DFT results

amorphous germanium-antimony-tellurium (16 at.% Ge, 22 at.% Sb and 62 at.% Te) by r2SCAN with HSE06's shift (remark: a learned potential made the glass; this method failed a lab check: Tauc gap, between like materials) -> calculated Tauc band gap 0.517 eV
amorphous gallium-germanium-tellurium (14 at.% Ga, 22 at.% Ge and 64 at.% Te) by r2SCAN+rVV10 (remark: a learned potential made the glass) -> gravimetric density 5.378 g cm⁻³, modulus of elasticity 25.1 GPa, average atomic coordination 2.88, mean bond distance 2.671 angstrom, ΔE_form -0.0689 eV per atom
a-Si27.9Mg4.6Al2.8O64.7 by r2SCAN with HSE06's shift (remark: a learned potential made the glass) -> calculated Tauc band gap 6.85 eV, refractive index at 633 nm 1.517
a-Ge20.1Zr11.6Ba2.4O65.9 by DFT (r2SCAN) (remark: a learned potential made the glass) -> static dielectric constant ε_0 11.0
a-Sn13.1Ga10.8Zn10Si4.6O61.5 by r2SCAN+rVV10 (remark: a learned potential made the glass) -> gravimetric density 5.444 g cm⁻³, modulus of elasticity 102 GPa, avg. CN of cations 4.89, mean bond distance 1.959 angstrom, ΔE_form -1.94 eV per atom
a-Hf28.4La4.5Sr1.7O65.3 by DFT (r2SCAN) (remark: a learned potential made the glass) -> static dielectric constant ε_0 19.5
amorphous gallium-germanium-arsenic-tellurium (18 at.% Ga, 14 at.% Ge, 5 at.% As and 63 at.% Te) by r2SCAN with HSE06's shift (remark: a learned potential made the glass) -> refractive index at 1550 nm 4.082
a-Ti10.7Bi7.8Pb7Te11.5O63 by r2SCAN+rVV10 (remark: a learned potential made the glass) -> gravimetric density 6.420 g cm⁻³, modulus of elasticity 48.6 GPa, avg. CN of cations 5.11, mean bond distance 2.174 angstrom, ΔE_form -1.90 eV per atom
a-Hf20.8La9Al6.1O64.2 by r2SCAN+rVV10 (remark: a learned potential made the glass) -> gravimetric density 7.663 g cm⁻³, modulus of elasticity 114 GPa, avg. CN of cations 6.19, mean bond distance 2.188 angstrom, ΔE_form -3.67 eV per atom
amorphous Ga36Sn24In20Zn20 oxide by r2SCAN+rVV10 (remark: a learned potential made the glass) -> gravimetric density 5.973 g cm⁻³, modulus of elasticity 110 GPa, avg. CN of cations 5.03, mean bond distance 2.019 angstrom, ΔE_form -1.82 eV per atom
amorphous germanium-tellurium-sulfur (31 at.% Ge, 33 at.% Te and 36 at.% S) by r2SCAN+rVV10 (remark: a learned potential made the glass) -> gravimetric density 4.114 g cm⁻³, modulus of elasticity 19.5 GPa, average atomic coordination 2.63, mean bond distance 2.431 angstrom, ΔE_form -0.124 eV per atom
a-Al22.6Mg21.7O55.7 by r2SCAN with HSE06's shift (remark: a learned potential made the glass) -> calculated Tauc band gap 4.67 eV, refractive index at 633 nm 1.668
amorphous Si53Mg47 oxynitride with 43% N by r2SCAN with HSE06's shift (remark: a learned potential made the glass) -> calculated Tauc band gap 4.80 eV, refractive index at 633 nm 1.779
a-Si23.9Al7La4.2O64.8 by hybrid DFT (HSE06) (remark: a learned potential made the glass) -> calculated E_g (with band tails) 5.78 eV
amorphous Si81Al12Y7 oxynitride with 66% N by r2SCAN+rVV10 (remark: a learned potential made the glass) -> gravimetric density 3.090 g cm⁻³, modulus of elasticity 184 GPa, avg. CN of cations 4.16, mean bond distance 1.801 angstrom, ΔE_form -1.74 eV per atom
a-Hf38.1O33.4N28.5 by r2SCAN+rVV10 (remark: a learned potential made the glass) -> gravimetric density 9.775 g cm⁻³, modulus of elasticity 155 GPa, avg. CN of cations 5.84, mean bond distance 2.127 angstrom, ΔE_form -2.75 eV per atom
amorphous B67Al33 oxynitride with 32% N by DFT (r2SCAN) (remark: a learned potential made the glass) -> static dielectric constant ε_0 5.74
amorphous germanium-antimony-tellurium-selenium (14 at.% Ge, 29 at.% Sb, 13 at.% Te and 44 at.% Se) by r2SCAN with HSE06's shift (remark: a learned potential made the glass) -> refractive index at 1550 nm 3.584
amorphous Si44H30C19O7 at 2.209 g/cm³ by r2SCAN with HSE06's shift (remark: a learned potential made the glass; this method failed a lab check: refractive index) -> refractive index at 633 nm 2.632
amorphous gallium-tellurium-selenium (28 at.% Ga, 66 at.% Te and 6 at.% Se) by r2SCAN with HSE06's shift (remark: a learned potential made the glass; this method failed a lab check: Tauc gap, between like materials) -> calculated Tauc band gap 0.635 eV
amorphous Al67Zr27Hf6 oxide by r2SCAN with HSE06's shift (remark: a learned potential made the glass) -> calculated Tauc band gap 5.56 eV, refractive index at 633 nm 1.877
non-crystalline Ge-Pb-La-Ti-O (cation ratio Ge:Pb:La:Ti = 68:14:10:8) by DFT (r2SCAN) (remark: a learned potential made the glass) -> static dielectric constant ε_0 11.7
a-La14.5Hf13.8Al8.9O62.8 by r2SCAN with HSE06's shift (remark: a learned potential made the glass) -> calculated Tauc band gap 5.63 eV, refractive index at 633 nm 1.989
a-Sn15.2In11.4Al5.7Mg5.7O61.9 by r2SCAN+rVV10 (remark: a learned potential made the glass) -> gravimetric density 5.855 g cm⁻³, modulus of elasticity 122 GPa, avg. CN of cations 5.52, mean bond distance 2.061 angstrom, ΔE_form -2.10 eV per atom
a-Ti15.5W6.7Si4.6Nb3.7O69.5 by r2SCAN with HSE06's shift (remark: a learned potential made the glass) -> calculated Tauc band gap 4.06 eV, refractive index at 633 nm 2.148
amorphous Sb34Ge27Se39 by r2SCAN with HSE06's shift (remark: a learned potential made the glass; this method failed a lab check: Tauc gap, between like materials) -> calculated Tauc band gap 0.517 eV
amorphous germanium-arsenic-selenium (39 at.% Ge, 24 at.% As and 37 at.% Se) by r2SCAN with HSE06's shift (remark: a learned potential made the glass; this method failed a lab check: Tauc gap, between like materials) -> calculated Tauc band gap 0.661 eV
amorphous germanium-tellurium-selenium-sulfur (10 at.% Ge, 58 at.% Te, 22 at.% Se and 10 at.% S) by r2SCAN+rVV10 (remark: a learned potential made the glass) -> gravimetric density 5.013 g cm⁻³, modulus of elasticity 16.8 GPa, average atomic coordination 2.27, mean bond distance 2.587 angstrom, ΔE_form 0.0153 eV per atom
amorphous Hf74Zr9Te17 oxide by DFT (r2SCAN) (remark: a learned potential made the glass) -> static dielectric constant ε_0 18.9
amorphous Al61Mg23Sr16 oxynitride with 47% N by DFT (r2SCAN) (remark: a learned potential made the glass) -> static dielectric constant ε_0 11.1
amorphous Ga26Sn26Al24Zn24 oxide by DFT (r2SCAN) (remark: a learned potential made the glass) -> static dielectric constant ε_0 11.7
amorphous Nb63Ti37 oxide by DFT (r2SCAN) (remark: a learned potential made the glass) -> static dielectric constant ε_0 26.3